1. Mo5Ag in P2/m, (100) surface, 8.0 Å film: MACE-MPA-0 (machine-learned potential) surface energy σ 2.53 J/m²
2. Al$_{5}$CoNi$_{3}$Pt in P4mm, Al-site Ga (GaAl) (site 5 of 5), on 1 of 20 sublattice sites: rev-vdW-DF2 density of states within about 0.4 eV of the Fermi energy 0.462 states/eV per atom
3. (001) MgNiSc surface in Cmcm, t$_{film}$ = 5.7 Å: mBEEF density of states within about 0.2 eV of the Fermi energy 0.752 states/eV per atom
4. Fe2Ga3 in P-3m1, (0001) surface, 9.8 Å film: HSEsol calculated E$_{gap}$ 0.00 eV
5. Rh$_{5}$Ta$_{4}$, (100) film, slab thickness ca. 8 Å, Miller indices {110} in the underlying cubic lattice, Co substitution at the outermost Rh positions: r²SCAN (remark: doubtful) net magnetization 0.45 μ_B/atom
6. Ga5PAs4 in Imm2, (100) surface, 6.0 Å film: HSE06@PBE CBM depth below vacuum 4.60 eV
7. BaRh6Si4 in P-6m2, Ga substituting for Si (9-fold site), 1 in 12: r²SCAN substitution energy E$_{sub}$ 1.26 eV
8. LaZnSi in P63/mmc, (11-20) surface, 6.3 Å film: BLYP WF 2.91 eV
9. IrAsTe in Pca21, (010) surface, 12.3 Å film: r²SCAN VBM depth below vacuum 5.14 eV
10. ordered Cs$_{0.5}$Rb$_{1.5}$NaAs in P3m1: r²SCAN conduction-band effective mass 0.15 m₀
11. LiTlSe2 in I-42d, (110) surface, 6.3 Å film: r²SCAN CBM depth below vacuum 4.39 eV
12. (110) Ni$_{3}$RuY$_{4}$ surface in P4/mmm, t$_{film}$ = 9.5 Å: r2SCAN+rVV10 WF 3.42 eV
13. (110) Al$_{5}$In surface in P4/mmm, t$_{film}$ = 8.3 Å: HSE (remark: doubtful: it includes the strain energy of another functional's geometry) surface energy σ 0.70 J/m²
14. (110) CoFe$_{4}$Zr$_{5}$ surface in P4/mmm, t$_{film}$ = 4.4 Å: r²SCAN density of states within about 0.2 eV of the Fermi energy 1.000 states/eV per atom, spin polarization P close to the Fermi level -40.95 %, largest local spin magnetic moment μ$_{spin}$ 2.501 μB
15. Al3PAsSb in P3m1, neutral As vacancy (site 1 of 2), 48-atom cell, from the pure elements: LDA (remark: doubtful) formation enthalpy 3.80 eV
16. F$_{8}$Ge$_{2}$Sn, neutral missing F atom (VF) (site 1 of 3) in a sheet, 33-atom supercell, referenced to the pure elements: HSE formation enthalpy 4.24 eV